Computed values

Calculations on v_Zn in RbNaZn2P2 (P-3m1) with r²SCAN with HSE06 band edges yield a unpaired electrons (charge -1) of 1 and a unpaired electrons (charge -2) of 0.00.
Calculations on the (110) surface of SiO2 (C2221) (O-terminated, with Si beneath, from the bulk band edges) with HSE06 yield an ionization energy of 10.30 eV. Experiment gives SiO2 (amorphous) an ionisation energy of 9.4 eV.